anatase TiO2(001) with a terminal hydroxyl coverage of 4.7 OH/nm², reaction O-Ti(C5Me5)(OMe)2* + H2O → O-Ti(C5Me5)(OH)(OMe)* + MeOH (co-reactant's ligand exchange; following O-H* + Ti(C5Me5)(OMe)3 → O-Ti(C5Me5)(OMe)2* + MeOH; the grafted Ti is bonded to one O of the surface), 1.28 nm² simulation cell / r2SCAN+rVV10 / Bader charge of the reacting Ti atom at the transition state: 2.12 e / Bader charge of the reacting H atom at the transition state: 0.64 e